Computed values

At the r2SCAN+rVV10 level, Rb$_3$K$_4$AgCl$_8$ (C2/m, monoclinic) shows an average volume of rubidium atoms by Bader partitioning of 27.4 Å^3, an average volume of potassium atoms by Bader partitioning of 21.5 Å^3, an average volume of silver atoms by Bader partitioning of 23.6 Å^3 and an average volume of chlorine atoms by Bader partitioning of 37.1 Å^3.
According to DFT (r2SCAN), CaAg$_3$ (R$\bar{3}$m, rhombohedral) has an average volume of calcium atoms by Bader partitioning of 15.4 Å^3 and an average volume of silver atoms by Bader partitioning of 23.2 Å^3.
According to DFT (r2SCAN), SrIn$_4$ (Cmcm, orthorhombic) has an average volume of strontium atoms by Bader partitioning of 20.4 Å^3 and an average volume of indium atoms by Bader partitioning of 30.4 Å^3.
At the DFT (r2SCAN) level, TaNi$_6$In (P4/mmm, tetragonal) shows an average volume of tantalum atoms by Bader partitioning of 12.3 Å^3, an average volume of nickel atoms by Bader partitioning of 11.9 Å^3 and an average volume of indium atoms by Bader partitioning of 14.2 Å^3.
According to DFT (r2SCAN), Ta$_3$O$_7$F (Cmmm, orthorhombic) has an average volume of tantalum atoms by Bader partitioning of 8.8 Å^3, an average volume of oxygen atoms by Bader partitioning of 13.3 Å^3 and an average volume of fluorine atoms by Bader partitioning of 12.8 Å^3.
According to DFT (r2SCAN), IrGa (C2/m, monoclinic) has an average volume of iridium atoms by Bader partitioning of 17.9 Å^3 and an average volume of gallium atoms by Bader partitioning of 10.4 Å^3.
According to DFT (r2SCAN), BaCuAl$_2$ (R3m, rhombohedral) has an average volume of barium atoms by Bader partitioning of 31.8 Å^3, an average volume of copper atoms by Bader partitioning of 26.3 Å^3 and an average volume of aluminum atoms by Bader partitioning of 20.8 Å^3.
At the DFT (r2SCAN) level, Pt$_2$ZrGa (P6$_3$/mmc, hexagonal) shows an average volume of platinum atoms by Bader partitioning of 21.4 Å^3, an average volume of zirconium atoms by Bader partitioning of 13.2 Å^3 and an average volume of gallium atoms by Bader partitioning of 13.0 Å^3.
At the DFT (r2SCAN) level, BaCo$_4$B$_4$ (P4$_2$/n, tetragonal) shows an average volume of barium atoms by Bader partitioning of 20.3 Å^3, an average volume of cobalt atoms by Bader partitioning of 10.7 Å^3 and an average volume of boron atoms by Bader partitioning of 9.1 Å^3.
At the DFT (r2SCAN) level, Rb$_2$NaMg$_2$H$_7$ (I4/mmm, tetragonal) shows an average volume of rubidium atoms by Bader partitioning of 27.4 Å^3, an average volume of sodium atoms by Bader partitioning of 10.2 Å^3, an average volume of magnesium atoms by Bader partitioning of 6.0 Å^3 and an average volume of hydrogen atoms by Bader partitioning of 14.2 Å^3.
According to DFT (r2SCAN), Au$_5$In (C2/m, monoclinic) has an average volume of gold atoms by Bader partitioning of 18.7 Å^3 and an average volume of indium atoms by Bader partitioning of 15.1 Å^3.
According to DFT (r2SCAN), Chevrel-phase AgMo$_6$Se$_8$ has an average volume of silver atoms by Bader partitioning of 21.7 Å^3, an average volume of molybdenum atoms by Bader partitioning of 14.0 Å^3 and an average volume of selenium atoms by Bader partitioning of 26.1 Å^3.
At the r2SCAN+U level, TiNbO$_4$ (P2$_1$/c, monoclinic) shows an average volume of titanium atoms by Bader partitioning of 8.2 Å^3, an average volume of niobium atoms by Bader partitioning of 8.9 Å^3 and an average volume of oxygen atoms by Bader partitioning of 12.8 Å^3.
At the DFT (r2SCAN) level, Sr2GaGe (Amm2) shows an average volume of strontium atoms by Bader partitioning of 22.3 Å^3, an average volume of gallium atoms by Bader partitioning of 35.8 Å^3 and an average volume of germanium atoms by Bader partitioning of 39.0 Å^3.
At the r2SCAN+rVV10 level, Cs4Y3NpSe8 (R-3m) shows an average volume of cesium atoms by Bader partitioning of 37.1 Å^3, an average volume of yttrium atoms by Bader partitioning of 15.6 Å^3, an average volume of neptunium atoms by Bader partitioning of 22.2 Å^3 and an average volume of selenium atoms by Bader partitioning of 37.8 Å^3.
At the DFT (r2SCAN) level, Ce$_2$GdRu$_2$ (C2/c, monoclinic) shows an average volume of cerium atoms by Bader partitioning of 22.0 Å^3, an average volume of gadolinium atoms by Bader partitioning of 20.3 Å^3 and an average volume of ruthenium atoms by Bader partitioning of 25.5 Å^3.
According to DFT (r2SCAN), VW$_2$Ir$_9$ (P4/mmm, tetragonal) has an average volume of vanadium atoms by Bader partitioning of 8.8 Å^3, an average volume of tungsten atoms by Bader partitioning of 11.9 Å^3 and an average volume of iridium atoms by Bader partitioning of 15.5 Å^3.
At the r2SCAN+rVV10 level, Rb3ScPu2Te6 (C2/m) shows an average volume of rubidium atoms by Bader partitioning of 29.8 Å^3, an average volume of scandium atoms by Bader partitioning of 12.4 Å^3, an average volume of plutonium atoms by Bader partitioning of 23.6 Å^3 and an average volume of tellurium atoms by Bader partitioning of 49.1 Å^3.
At the r2SCAN+rVV10 level, BaSrMnS$_3$ (Pnma, orthorhombic) shows an average volume of barium atoms by Bader partitioning of 25.5 Å^3, an average volume of strontium atoms by Bader partitioning of 19.4 Å^3, an average volume of manganese atoms by Bader partitioning of 13.3 Å^3 and an average volume of sulfur atoms by Bader partitioning of 31.1 Å^3.
According to DFT (r2SCAN), RuHfSr₂O₆ (No. 225) has an average volume of strontium atoms by Bader partitioning of 16.4 Å^3, an average volume of hafnium atoms by Bader partitioning of 9.5 Å^3, an average volume of ruthenium atoms by Bader partitioning of 10.2 Å^3 and an average volume of oxygen atoms by Bader partitioning of 12.9 Å^3.
At the DFT (r2SCAN) level, Ag$_3$MnSc$_3$S$_8$ (R$\bar{3}$m, rhombohedral) shows an average volume of silver atoms by Bader partitioning of 18.8 Å^3, an average volume of manganese atoms by Bader partitioning of 9.4 Å^3, an average volume of scandium atoms by Bader partitioning of 10.1 Å^3 and an average volume of sulfur atoms by Bader partitioning of 25.5 Å^3.
At the DFT (r2SCAN) level, Pd7PtCu4 (P-1) shows an average volume of palladium atoms by Bader partitioning of 15.0 Å^3, an average volume of platinum atoms by Bader partitioning of 16.7 Å^3 and an average volume of copper atoms by Bader partitioning of 11.3 Å^3.
According to r2SCAN+U, Tl$_2$NpO$_4$ (I4/mmm, tetragonal) has an average volume of thallium atoms by Bader partitioning of 29.7 Å^3, an average volume of neptunium atoms by Bader partitioning of 13.7 Å^3 and an average volume of oxygen atoms by Bader partitioning of 14.4 Å^3.
At the r2SCAN+rVV10 level, KBiZn2Cl8 (R-3) shows an average volume of potassium atoms by Bader partitioning of 24.3 Å^3, an average volume of bismuth atoms by Bader partitioning of 20.2 Å^3, an average volume of zinc atoms by Bader partitioning of 12.5 Å^3 and an average volume of chlorine atoms by Bader partitioning of 30.8 Å^3.
At the DFT (r2SCAN) level, Pd$_5$PtAg$_4$ (P4/mmm, tetragonal) shows an average volume of palladium atoms by Bader partitioning of 15.9 Å^3, an average volume of platinum atoms by Bader partitioning of 16.4 Å^3 and an average volume of silver atoms by Bader partitioning of 15.5 Å^3.
According to DFT (r2SCAN), Pd$_2$Cu$_2$Al$_3$ (R$\bar{3}$m, rhombohedral) has an average volume of palladium atoms by Bader partitioning of 21.7 Å^3, an average volume of copper atoms by Bader partitioning of 14.4 Å^3 and an average volume of aluminum atoms by Bader partitioning of 7.6 Å^3.
According to DFT (r2SCAN), Cu$_5$InSi (P4/mmm, tetragonal) has an average volume of copper atoms by Bader partitioning of 13.2 Å^3, an average volume of indium atoms by Bader partitioning of 16.8 Å^3 and an average volume of silicon atoms by Bader partitioning of 13.3 Å^3.
At the DFT (r2SCAN) level, Au$_2$PtIn (I$\bar{4}$m2, tetragonal) shows an average volume of gold atoms by Bader partitioning of 18.4 Å^3, an average volume of platinum atoms by Bader partitioning of 19.0 Å^3 and an average volume of indium atoms by Bader partitioning of 14.3 Å^3.
According to DFT (r2SCAN), TiIr (Pm$\bar{3}$m, cubic) has an average volume of titanium atoms by Bader partitioning of 8.9 Å^3 and an average volume of iridium atoms by Bader partitioning of 21.1 Å^3.
At the DFT (r2SCAN) level, Sc$_6$Hf$_2$Zr (P$\bar{6}$m2, hexagonal) shows an average volume of scandium atoms by Bader partitioning of 19.2 Å^3, an average volume of hafnium atoms by Bader partitioning of 33.6 Å^3 and an average volume of zirconium atoms by Bader partitioning of 33.8 Å^3.
According to DFT (r2SCAN), RbCoZrS3 (P21/m) has an average volume of rubidium atoms by Bader partitioning of 26.9 Å^3, an average volume of cobalt atoms by Bader partitioning of 12.5 Å^3, an average volume of zirconium atoms by Bader partitioning of 12.6 Å^3 and an average volume of sulfur atoms by Bader partitioning of 28.5 Å^3.
According to DFT (r2SCAN), ScZr$_2$InN (P4/mmm, tetragonal) has an average volume of scandium atoms by Bader partitioning of 11.6 Å^3, an average volume of zirconium atoms by Bader partitioning of 16.8 Å^3, an average volume of indium atoms by Bader partitioning of 31.9 Å^3 and an average volume of nitrogen atoms by Bader partitioning of 13.2 Å^3.